At the PET-MAD-S 1.6 (machine-learned potential) level, Cs$_2$KIrH$_6$ (Fm$\bar{3}$m, no. 225) shows an E$_{form}$ of -0.43 eV atom⁻¹.